DFT results

[r2SCAN] monoclinic Pd₃PtGe₄ (space group Pm, No. 6): absorptive part of the interband relative permittivity at 0.5 eV = 46, absorptive part of the interband relative permittivity at 0.75 eV = 37, absorptive part of the interband relative permittivity at 1 eV = 26, absorptive part of the interband relative permittivity at 1.25 eV = 23, absorptive part of the interband relative permittivity at 1.5 eV = 23, absorptive part of the interband relative permittivity at 2 eV = 22
[r²SCAN+U] rhombohedral Ni₂Fe₃Sn(PO₄)₆ (space group R3, No. 146): bulk modulus B = 130 GPa
[HSE06] rhombohedral ZrHSeCl (space group R3m, No. 160): theoretical smallest direct gap = 2.84 eV, theoretical band gap in the presence of spin-orbit coupling = 2.49 eV, theoretical lowest direct bandgap including spin-orbit interaction = 2.70 eV
[r2SCAN] tetragonal Mn₂CoGaC (space group P4/mmm, No. 123): density of states at the Fermi level = 0.44 per eV per atom
[r²SCAN+rVV10] triclinic C₉H₂₂ClNO₆ (space group P-1, No. 2): density of states effective mass for electrons = 2.5 m₀, effective DOS N_c (T = 300 K) = 9.6e+19 cm^-3, gap to the next-higher conduction band = 0.20 eV, hole eff. mass = 28 m₀, DOS effective mass m*_DOS (holes) = 16 m₀, VB effective density of states at 300 K = 1.6e+21 cm^-3
[r2SCAN] orthorhombic ordered Cs₀.₂₅Na₀.₅Li₀.₂₅H (space group Cmcm, No. 63): electron m* (∥ a) = 0.52 m₀, electron effective mass m_e* along the c direction = 1.1 m₀, electron effective mass along b = 9.8 m₀
[r2SCAN] hexagonal BaInGa (space group P-6m2, No. 187): wavelength at the reflectance minimum = 610 nm, dip reflectance = 28 %
[r2SCAN] Sc2CrC2 (space group C2/m): Sc 3d projected DOS at the Fermi level (states/eV per Sc atom) = 0.48, Cr 3d projected DOS at the Fermi level (states/eV per Cr atom) = 0.62, C 2p projected DOS at the Fermi level (states/eV per C atom) = 0.095
[r²SCAN+U] triclinic NiP₂O₇ (space group P-1, No. 2): E(VB) − E(VB−1) = 0.02 eV
[r2SCAN] Ti2RhGa (space group P4/mmm): EFG V_zz (Ga) = -3.55 ×10²¹ V/m², Ga-site field-gradient asymmetry parameter = 0.00, absolute value of the nuclear quadrupole coupling constant of gallium = 14.7 MHz, highest Ga NQR frequency = 7.35 MHz
[r²SCAN+U] CdFeTeO6 (space group P42nm): per-atom electron population of the occupied Te(5p) states = 1.2, band center ε_5p − E_F of occupied Te states = -5.55 eV, per-atom electron population of the occupied O(2p) states = 5.1, band center ε_2p − E_F of occupied O states = -2.69 eV
[r2SCAN] monoclinic Hf₄AuSb (space group C2/m, No. 12): absorptive part of the interband relative permittivity at 0.5 eV = 26, absorptive part of the interband relative permittivity at 0.75 eV = 27, absorptive part of the interband relative permittivity at 1 eV = 27, absorptive part of the interband relative permittivity at 1.25 eV = 25, absorptive part of the interband relative permittivity at 1.5 eV = 27, absorptive part of the interband relative permittivity at 2 eV = 20
[r²SCAN+U] monoclinic Mn₂NbV₃O₁₂ (space group Pm, No. 6): hole mass 4° off the bc-plane normal = 0.86 m₀, effective mass of holes at 4° to the c-axis = 1.3 m₀, hole effective mass along b = 8.5 m₀
[r²SCAN+rVV10] monoclinic BaHfSe₃ (space group C2/c, No. 15): EFG V_zz (Ba) = 4.98 ×10²¹ V/m², Ba-site field-gradient asymmetry parameter = 0.73, absolute value of the nuclear quadrupole coupling constant of barium = 28.4 MHz, highest Ba NQR frequency = 15.4 MHz, EFG V_zz (Hf) = -12.8 ×10²¹ V/m², Hf-site field-gradient asymmetry parameter = 0.47
[r2SCAN] orthorhombic La₂Pt₉Ga (space group Cmmm, No. 65): bare intraband plasma frequency ħω_p = 3.59 eV, lowest of the three principal unscreened plasma energies = 3.33 eV, lowest plasmon excitation energy = 12.03 eV, negative of the ratio of the real to the imaginary part of the permittivity at 633 nm = 0.21, percentage of solar radiation absorbed by an opaque slab = 37 %, T_lum (film thickness 10 nm) = 19 %
[r2SCAN] monoclinic Zr₄Fe₂Ga₅ (space group P2/m, No. 10): Zr 4d projected DOS at the Fermi level (states/eV per Zr atom) = 0.68, Fe 3d projected DOS at the Fermi level (states/eV per Fe atom) = 0.46, Ga 4s projected DOS at the Fermi level (states/eV per Ga atom) = 0.020, Ga 4p projected DOS at the Fermi level (states/eV per Ga atom) = 0.23